DFT results

Crystal; Symmetry; Method; Remark; Total magnetic moment per atom [μB/atom]
BaMn4FeGe2Sb; P4/mmm; DFT (r2SCAN); the magnetic order is undecided; 0.00
CsBiTe2; C2/c; r²SCAN+rVV10; -; 0.00
CuCaLiSi; Pmmn, no. 59; DFT (r2SCAN); -; 0.00
AuLi4; I4/m, no. 87; r²SCAN+rVV10; -; 0.00
LiY3Pd2; Fd-3m; DFT (r2SCAN); -; 0.00
La; I-43m, no. 217; r²SCAN+rVV10; -; 0.00
ZnGe2I6; P-3m1; r²SCAN+rVV10; -; 0.00
A15 Ta; -; r²SCAN+rVV10; -; 0.00
TaKO3; Pm-3m, no. 221; hybrid DFT (HSE06); -; 0.00
AlAg5; P-62m, no. 189; DFT (r2SCAN); -; 0.00
WRe7; Fm-3m; DFT (r2SCAN); -; 0.00
MoCrO4; Cmmm, no. 65; r²SCAN+U; -; 0.67
VAl2CuN4; I-42m, no. 121; r²SCAN+rVV10; -; 0.00
V2CdC; P-3m1; DFT (r2SCAN); -; 0.00
SiSe; Cmcm, no. 63; vdW-DF-cx; -; 0.00
AuPtSe4; P2/m, no. 10; r²SCAN+D4; -; 0.00